{"formula": "aqueous equilibrium [Fe(C2H7O7P2)(H2O)4]²⁺ + H2O ⇌ [Fe(C2H6O7P2)(H2O)5]⁺ + H⁺", "case": "ligand, in any protonation state: 1-hydroxyethane-1,1-diphosphonate", "xc": "r2SCAN-D4/SMD//B3LYP-D4 with 12 explicit outer waters", "remark": "the same calculation in ωB97M-V/SMD missed its lab check; the method's mean absolute error on like measurements is 2.6 log units", "pK_a at 25 °C": 1.4}
{"formula": "ion-pair production in the gas phase (e + HfCl3(OSiH3) → HfCl2(OSiH3)⁺ + Cl⁻ + e)", "xc": "CCSD(T)//ωB97X-D3(BJ)", "remark": "not checked against measurements", "Eth (thermochemical, 0 K) [eV]": 9.03}
{"formula": "Si3Ge:B (P-4m2, [B] = 7.5×10²⁰ cm⁻³, 6.25% of Ge sites)", "case": "ordered alloy, periodic array of neutral dopants, at the undoped r2SCAN lattice, no spin-orbit coupling", "xc": "TASK on r2SCAN geometries", "remark": "not checked against measurements", "free-hole count per dopant": 1}
{"formula": "3C-SiC", "sg": "F-43m", "case": "As on C's site, charge +1, no free-carrier scattering, 1e20 defects/cm³", "xc": "HSE06 (partly with r2SCAN force constants) + T-matrix and Boltzmann transport", "remark": "the same calculation in r2SCAN missed its lab check on dopants that give free carriers; the defect's scattering is probably a little low", "defect contribution to the mean phonon scattering rate at 2 THz [ns⁻¹]": 0.46, "defect contribution to the mean phonon scattering rate at 3 THz [ns⁻¹]": 3.6, "defect contribution to the mean phonon scattering rate at 4 THz [ns⁻¹]": 25, "defect contribution to the mean phonon scattering rate at 6 THz [ns⁻¹]": 300, "defect contribution to the mean phonon scattering rate at 8 THz [ns⁻¹]": 100, "defect contribution to the mean phonon scattering rate at 12 THz [ns⁻¹]": 86}
{"formula": "clean W(110) surface", "case": "reaction MoCl5 → MoCl4* + Cl* at a full inhibitor layer of pyridine (bound by pyridine → C5H4N* + ½ H2; 4.7 per nm²), 1.48 nm² cell, gas at 10 Pa", "xc": "transition-state theory on optB88-vdW//r2SCAN+rVV10", "remark": "not checked against measurements; each molecule is taken to wait as the bound ion; from a constrained structure, not a true saddle; the adsorbed precursor is ionized, so this holds only at about one per cell; the inhibitors move aside, over an unknown barrier; the product can fall back, so it assumes a further step that takes 1 s; the top may be a constrained point on the way into the layer; with estimated vibrations", "lg(r_net / s⁻¹) per site, competing pathways excluded, T = 250 °C": -7.7, "lg(r_net / s⁻¹) per site, competing pathways excluded, T = 400 °C": -6.2, "lg(r_net / s⁻¹) per site, competing pathways excluded, T = 550 °C": -6.4}
{"formula": "the gas-phase ion-pair formation e⁻ + Ir(Me-amd)(CO) → Ir(Me-amd)⁻ (rearranged) + CO⁺ + e⁻", "case": "Me-amd: N,N'-dimethylacetamidinato", "xc": "PBE0-D3(BJ)//ωB97X-D3(BJ)", "remark": "not checked against measurements; includes a large, rough spin-orbit shift", "Eth (thermochemical, 0 K) [eV]": 16.60}
{"formula": "aqueous oxidation of the Si-C bond of SiF3-CH3 (a cluster model of a low-k organosilicate) by H2O2 with F⁻", "case": "3 further explicit waters, etchant at 1 mol/L, its parts already together, multistep oxidation", "xc": "DLPNO-CCSD(T)/CBS//B3LYP-D4 plus ωB97M-V/SMD solvation", "remark": "this method missed its lab check", "ΔG(separated reactants → reactant complex) at 25 °C [kJ/mol]": 28.5, "relative Gibbs energy of TS1 (Si-O bond forming and H transfer, 25 °C, separated reactants taken as zero) [kJ/mol]": 41.3, "Gibbs free energy change for forming the intermediate adduct from the separated reactants at 25 °C [kJ/mol]": 32.7, "Gibbs energy of the second transition state relative to the separated reactants (Si-O forms, C-O forms, Si-C breaks, O-O breaks and H transfer, 25 °C) [kJ/mol]": 131.3, "Gibbs free energy of the product complex relative to the separated reactants at 25 °C [kJ/mol]": -360.4}
{"formula": "wurtzite-structure ZnO with 75% of its cation sites occupied by Mg", "case": "stress-free, one quasi-random Mg36Zn12O48 cell", "xc": "HSE", "remark": "this method missed its lab check", "computed band gap (counting any defect levels) [eV]": 4.31}
{"formula": "the gas-phase ion-pair formation e⁻ + GeF2 → GeF⁺ + F⁻ + e⁻", "xc": "r2SCAN-D4//ωB97X-D3(BJ)", "remark": "not checked against measurements", "Eth (thermochemical, 0 K) [eV]": 9.99}
{"formula": "β-Ga2O3 (C2/m) with Si on 2.5% of the Ga sites (9.5×10²⁰ cm⁻³)", "case": "periodic array of neutral dopants, site beside 4 O, at the undoped r2SCAN lattice, no spin-orbit coupling", "xc": "r²SCAN", "remark": "the same calculation in HSE06 missed its lab check", "EF relative to the VB edge [eV]": 3.987, "optical band gap widening [eV]": 1.029, "optical effective mass of electrons m*_opt [m0]": 0.428, "unscreened plasma frequency [eV]": 1.75}
{"formula": "amorphous SiO2 with a surface OH concentration of 4.1 per nm²", "case": "reaction O-H* + O-Hf(NEt2)3* → (O)2Hf(NEt2)2* + HNEt2 (later ligand exchange; following O-H* + Hf(NEt2)4 → O-Hf(NEt2)3* + HNEt2; the grafted Hf is bonded to one O of the surface), 1.45 nm² cell", "xc": "rev-vdW-DF2//r2SCAN+rVV10", "remark": "not checked against measurements; may be largely strain; one patch of a glass that a learned potential made", "reaction energy with products at infinite separation [eV]": 0.00, "reaction energy with products still adsorbed [eV]": -0.48, "product desorption energy [eV]": 0.49}
{"formula": "clean C54-TiSi2(001)", "case": "O atom (bonded to O, and to Ti of the surface) of intact adsorbed O2, coverage 0.64 per nm²", "xc": "RPBE ΔSCF on r2SCAN+rVV10 geometries", "remark": "not checked against measurements; the thin slab distorts; the surface is metastable, as it has a lower form; at best metastable, as a reacted form is lower", "O 1s CLS relative to O coordinated to 2 H in an isolated H2O molecule, with the pre-adsorption surface work function added [eV]": -5.10}